Q: What does PBEsol+DMFT give for Mn2CoPd3 in Cmmm?
A: The largest long-lived d-shell local moment in the paramagnetic state is 3.915 μB and the max. instantaneous d moment is 4.010 μB.

Task: estimate the DFT-r2SCAN result for Ba$_{2}$Au$_{4}$Zn$_{3}$Ga in P$\bar{4}$m2.
Answer: density of electronic states g(E) within roughly 0.2 eV on either side of the Fermi level 0.412 states/eV per atom